Simulation summary

When Hg1 Pd1 S2 (space group C2/m) is calculated with DFT-r2SCAN, the mass per unit volume is 7.03 g cm⁻³, the E<sub>compound</sub> − E<sub>competing</sub> phases is 20 meV per atom and the cohesive energy is 2.95 eV per atom. When fluorite-type ZrH<sub>2</sub> is calculated with DFT-r2SCAN, the mass per unit volume is 5.61 g cm⁻³, the E<sub>compound</sub> − E<sub>competing</sub> phases is 10 meV per atom, the cohesive energy is 4.08 eV per atom and the density of states at the Fermi energy is 0.52 per eV per atom. Measurements on ZrH2 (I4/mmm) find a cohesive energy of 4.19 eV per atom. Measurements on ZrH2 (fct, I4/mmm) find a density of 5.61 g/cm³. We ran DFT-r2SCAN on Ag4 K1 O10 Y5 (space group R-3m) and found that its mass per unit volume is 5.44 g cm⁻³ and its E<sub>compound</sub> − E<sub>competing</sub> phases is 2 meV per atom. When Co1 K1 O8 Pt3 (space group R-3m) is calculated with DFT-r2SCAN, the mass per unit volume is 6.70 g cm⁻³, the E<sub>compound</sub> − E<sub>competing</sub> phases is -32 meV per atom and the cohesive energy is 4.43 eV per atom. We ran DFT-r2SCAN on La1 Mo1 N3 (space group Pna2<sub>1</sub>) and found that its mass per unit volume is 7.01 g cm⁻³ and its cohesive energy is 5.88 eV per atom. We ran DFT (LDA) on Au2 Lu2 Sc1 (space group P4/mbm) and found that its mass per unit volume is 12.27 g cm⁻³ and its density of states at the Fermi energy is 1.29 per eV per atom. We ran r²SCAN+D4 on Bi2 Ge2 S2 Se2 Te1 (space group P-3m1) and found that its mass per unit volume is 6.48 g cm⁻³ and its E<sub>compound</sub> − E<sub>competing</sub> phases is 94 meV per atom. We ran r²SCAN+rVV10 on Ca3 La1 Sb3 (space group R3c) and found that its mass per unit volume is 4.78 g cm⁻³, its E<sub>compound</sub> − E<sub>competing</sub> phases is -17 meV per atom and its cohesive energy is 4.07 eV per atom. When Cl3 Hg1 Na1 (space group I-4m2) is calculated with r²SCAN+rVV10, the mass per unit volume is 4.03 g cm⁻³ and the cohesive energy is 2.43 eV per atom. When Ba1 Li1 Sb1 (space group P6<sub>3</sub>/mmc) is calculated with DFT-r2SCAN, the mass per unit volume is 4.58 g cm⁻³, the E<sub>compound</sub> − E<sub>competing</sub> phases is -66 meV per atom and the cohesive energy is 3.20 eV per atom. When tetragonal TlInSe2 (space group I4/mcm) is calculated with DFT-PBE, the mass per unit volume is 6.64 g cm⁻³, the E<sub>compound</sub> − E<sub>competing</sub> phases is -42 meV per atom and the cohesive energy is 2.92 eV per atom. Experimentally, it has a density of 7.18 g/cm³ (tetragonal, single crystal, 293 K). When Lu2MnO4 (space group Fd-3m) is calculated with DFT-r2SCAN, the mass per unit volume is 8.03 g cm⁻³, the E<sub>compound</sub> − E<sub>competing</sub> phases is 92 meV per atom and the cohesive energy is 6.53 eV per atom. We ran DFT-PBE on ZrNiGa (space group Pnma) (no spin) and found that its mass per unit volume is 7.60 g cm⁻³, its cohesive energy is 5.14 eV per atom and its density of states at the Fermi energy is 0.72 per eV per atom. When ZnGaCrO4 (space group Imma) is calculated with r²SCAN+U, the mass per unit volume is 5.76 g cm⁻³ and the E<sub>compound</sub> − E<sub>competing</sub> phases is 4 meV per atom. We ran DFT-r2SCAN on Bi1 Rb1 Sr1 (space group F-43m) and found that its mass per unit volume is 4.42 g cm⁻³, its E<sub>compound</sub> − E<sub>competing</sub> phases is 136 meV per atom and its cohesive energy is 2.35 eV per atom. When C1 Li1 Mn1 (space group F-43m) is calculated with DFT-r2SCAN, the mass per unit volume is 4.17 g cm⁻³, the E<sub>compound</sub> − E<sub>competing</sub> phases is 270 meV per atom, the cohesive energy is 3.96 eV per atom and the density of states at the Fermi energy is 0.33 per eV per atom.